Computed values

With HSE06, we obtain for a (100) slab of potassium lithium scandium chloride (K2LiScCl6) (space group I4/m) (3.4-Å-thick slab) an average nearest-neighbour interatomic distance of 2.460 Å, a vertical distance between the film's topmost and bottommost nuclei of 2.318 Å and a shortest interatomic contact of 2.232 Å.